- Ta5Sb4 (I4/m, #87): PBEsol ΔH_f -0.21 eV/atom
- PdAuSnBi (P3m1, #156): BLYP (remark: doubtful: it includes the strain energy of another functional's geometry) ΔH_f -0.07 eV/atom
- Ca2AlBiO6 (P21/c): PBEsol ΔH_f -2.37 eV/atom
- Hf4CuZn (P4/mmm, #123): PBEsol ΔH_f -0.17 eV/atom
- Sc4RhCu2Ga (R-3m, #166): BLYP (remark: doubtful: it includes the strain energy of another functional's geometry) ΔH_f -0.60 eV/atom
- V6CrOsRu4 (Immm, #71): HSE06 ΔH_f -0.32 eV/atom
- SnGeSi14C4 (Pm, #6): PBEsol ΔH_f 0.33 eV/atom
- BaFeRhAs2 (I-4m2): PBEsol ΔH_f -0.72 eV/atom
- CdHgZn3S5 (Pm, #6): r2SCAN ΔH_f -0.75 eV/atom
- Zn3Cd3Sn5GeAs12 (P1, #1): MACE-MPA-0 (machine-learned potential) ΔH_f -0.15 eV/atom
- Hf4Zr2S3 (P-1, #2): PBEsol ΔH_f -1.13 eV/atom
- Hf2Zr2SiC2 (Cmcm): vdW-DF3-opt2 ΔH_f -0.86 eV/atom
- InAlGaP3 (Cm, #8): rMS-RPBEl (remark: doubtful: it includes the strain energy of another functional's geometry) ΔH_f -0.24 eV/atom
- UNI (P4/nmm, #129), two-dimensional structure, 1-layer-thick film: MS1 (remark: doubtful: it includes the strain energy of another functional's geometry) ΔH_f -1.21 eV/atom
- BaRhIn2 (Cmcm, #63): rMS-RPBEl (remark: doubtful: it includes the strain energy of another functional's geometry) ΔH_f -0.49 eV/atom
- AgGaTe2 (P21/c): HSE06 ΔH_f -0.35 eV/atom; vs experiment: AgGaTe2 (I-42d): formation enthalpy = -140.2 kJ/mol